orthorhombic ordered Mg0.5Zn0.5O in Pmc21, interstitial C atom, ordered phase of the alloy by DD-RSH-CAM (remark: this charge state isn't settled) => shortest C–O separation, defect charge +4 1.25 Å, shortest C–O separation, defect charge +2 1.26 Å, shortest C–O separation, defect charge +1 1.19 Å, shortest C–O separation, defect charge 0 1.28 Å